We ran transition-state theory on optB88-vdW//r²SCAN+rVV10 on the reaction [C2F3O2]* + Ru(tmm)(CO)3 → [C2F3O2]Ru(tmm)(CO)2* + CO (Ru(tmm)(CO)3 = tricarbonyl(trimethylenemethane)ruthenium) at a full inhibitor layer of CF3COOH (bound by CF3COOH + NH2* → C2O2F3* + NH3; 3.4 per nm²), less one molecule per cell, on a-Si$_{3}$N$_{4}$ slab terminated by NH$_{2}$ (4.3 nm⁻²) and NH (4.3 nm⁻²) (A = 1.16 nm², P = 10 Pa) (remark: not checked against measurements; an unconfirmed saddle; its edge-sharing tetrahedra may be unusually reactive; one patch of a glass that a learned potential made; the separated products may be too high; the slab has a lower form; with estimated vibrations) and found that its log10 of the site-normalized net reaction rate in s⁻¹ at 150 °C, with competing channels neglected is -11.5, its log10 of the site-normalized net reaction rate in s⁻¹ at 250 °C, with competing channels neglected is -9.3 and its log10 of the site-normalized net reaction rate in s⁻¹ at 350 °C, with competing channels neglected is -7.8. We ran transition-state theory on rev-vdW-DF2//r²SCAN+rVV10 on the reaction [C2H3O2]* + Mo(NMe2)4 → NMe2* + [C2H3O2]Mo(NMe2)3 (Mo(NMe2)4 = tetrakis(dimethylamido)molybdenum) at a full inhibitor layer of acetic acid (bound by AcOH + OH* → C2H3O2* + H2O; 3.4 per nm²) on a-SiO$_{2}$ with a surface OH coverage of 4.1 per nm² (A = 1.45 nm², P = 10 Pa) (remark: not checked against measurements; an unconfirmed saddle; one patch of a glass that a learned potential made; the slab has a lower form; with estimated vibrations) and found that its log10 of the site-normalized net reaction rate in s⁻¹ at 150 °C, with competing channels neglected is -7.2, its log10 of the site-normalized net reaction rate in s⁻¹ at 250 °C, with competing channels neglected is -6.7 and its log10 of the site-normalized net reaction rate in s⁻¹ at 350 °C, with competing channels neglected is -6.4. We ran transition-state theory on optB88-vdW//r²SCAN+rVV10 on the reaction O-H* + MoO2Cl2 → O-MoOCl2(OH)* at a full inhibitor layer of trimethoxy(propyl)silane (bound by Si(nPr)(OMe)3 + H* → SiC5H13O2* + CH4O; 1.8 per nm²) on O-terminated TiN(111) with 1 ML O on the sites of the next N layer and H on 1/3 of the O atoms (A = 1.62 nm², P = 10 Pa) (remark: not checked against measurements; from a constrained structure, not a true saddle; the adsorbed precursor is ionized, so this holds only at about one per cell; the product can fall back, so it assumes a further step that takes 1 s; with estimated vibrations) and found that its log10 of the site-normalized net reaction rate in s⁻¹ at 250 °C, with competing channels neglected is -3.6, its log10 of the site-normalized net reaction rate in s⁻¹ at 400 °C, with competing channels neglected is -5.8 and its log10 of the site-normalized net reaction rate in s⁻¹ at 550 °C, with competing channels neglected is -7.2. When the reaction O-H* + HfCp2Cl2 → O-Hf(C5H5)2Cl* + HCl (HfCp2Cl2 = dichlorobis(cyclopentadienyl)hafnium) at a full inhibitor layer of acetylacetone (enol) (bound by Hacac + OH* → C5H7O2* + H2O; 3.3 per nm²), less one molecule per cell, on a-HfO$_{2}$ with a surface OH coverage of 6.7 per nm² (A = 1.19 nm², P = 10 Pa) is calculated with transition-state theory on r²SCAN+rVV10 (remark: not checked against measurements; a higher saddle may lie on the way; a spectator ligand has slipped on or left its metal; from a constrained structure, not a true saddle; one patch of a glass that a learned potential made; the true top may be higher; with estimated vibrations), the log10 of the site-normalized net reaction rate in s⁻¹ at 150 °C, with competing channels neglected is -30.0, the log10 of the site-normalized net reaction rate in s⁻¹ at 250 °C, with competing channels neglected is -24.3 and the log10 of the site-normalized net reaction rate in s⁻¹ at 350 °C, with competing channels neglected is -20.5. When the reaction Hf(NMe2)4 → C8H23HfN4* + H* (by C-H scission; Hf(NMe2)4 = tetrakis(dimethylamido)hafnium) at a full inhibitor layer of butylamine (bound by BuNH2 → C4H10N* + ½ H2; 2.5 per nm²) on clean Ru(0001) surface (A = 1.57 nm², P = 10 Pa) is calculated with transition-state theory on rev-vdW-DF2//r²SCAN+rVV10 (remark: not checked against measurements; assumes that the H is carried off; with estimated vibrations), the log10 of the site-normalized net reaction rate in s⁻¹ at 150 °C, with competing channels neglected is -9.8, the log10 of the site-normalized net reaction rate in s⁻¹ at 250 °C, with competing channels neglected is -9.2 and the log10 of the site-normalized net reaction rate in s⁻¹ at 350 °C, with competing channels neglected is -8.7. We ran transition-state theory on r²SCAN+rVV10 on the reaction MoCl5 → MoCl4* + Cl* at a full inhibitor layer of butyl(dimethylamino)dimethylsilane (bound by SiMe2(nBu)(NMe2) → SiC8H20N* + ½ H2; 2.0 per nm²) on clean Mo(110) surface (A = 1.54 nm², P = 10 Pa) (remark: not checked against measurements; an upper limit; other bonds change too; the adsorbed precursor is ionized, so this holds only at about one per cell; the inhibitors move aside, over an unknown barrier; with estimated vibrations) and found that its log10 of the site-normalized net reaction rate in s⁻¹ at 250 °C, with competing channels neglected is 4.1, its log10 of the site-normalized net reaction rate in s⁻¹ at 400 °C, with competing channels neglected is 4.1 and its log10 of the site-normalized net reaction rate in s⁻¹ at 550 °C, with competing channels neglected is 4.0. We ran transition-state theory on optB88-vdW//r²SCAN+rVV10 on the reaction OH* + OctSH → C8H17S* + H2O (OctSH = 1-octanethiol) on a-Al$_{2}$O$_{3}$ with a surface OH coverage of 7.2 per nm² (A = 2.22 nm², P = 10 Pa) (remark: r2SCAN+rVV10 missed its lab check on sticking probabilities; a lower path may exist; one patch of a glass that a learned potential made; the slab has a lower form) and found that its log10 of the site-normalized net reaction rate in s⁻¹ at 150 °C, with competing channels neglected is -1.0, its log10 of the site-normalized net reaction rate in s⁻¹ at 250 °C, with competing channels neglected is -0.4, its log10 of the site-normalized net reaction rate in s⁻¹ at 350 °C, with competing channels neglected is -0.9 and its log10 of the site-normalized net reaction rate in s⁻¹ at 450 °C, with competing channels neglected is -1.2. We ran transition-state theory on rev-vdW-DF2//r²SCAN+rVV10 on the reaction MoCp2H2 → MoH(C5H5)2* + H* (MoCp2H2 = bis(cyclopentadienyl)dihydridomolybdenum) at a full inhibitor layer of acetic acid (bound by AcOH → C2H3O2* + ½ H2; 7.4 per nm²), less one molecule per cell, on bare W(110) (1.48 nm² cell, gas at 10 Pa) (remark: not checked against measurements; from a constrained structure, not a true saddle; its electronic state is in doubt; the final products' energy is unknown; the inhibitors move aside, over an unknown barrier; with estimated vibrations) and found that its log10 of the site-normalized net reaction rate in s⁻¹ at 150 °C, with competing channels neglected is -36.6, its log10 of the site-normalized net reaction rate in s⁻¹ at 250 °C, with competing channels neglected is -29.8 and its log10 of the site-normalized net reaction rate in s⁻¹ at 350 °C, with competing channels neglected is -25.1.